First-principles data

Zr4CAs (Cmc21) by DFT-r2SCAN => net magnetic moment 0.00 μB/atom
Ge4 O25 Re2 V4 (#2) by r²SCAN+rVV10 => calculated band gap 3.85 eV